First-principles data

the H-transfer step from adsorbed HCOOH to the Rh(100) surface, HCOOH* → HCOO* + H* was studied in rev-vdW-DF2, where its O–H distance in the transition state, breaking bond equals 1.48 Å, its imaginary frequency of the transition state (magnitude, rigid slab) equals 773 cm-1, its net QTAIM charge on the adsorbate in the transition state equals -0.37 e and its zero-point energy correction to the forward activation energy equals -0.21 eV.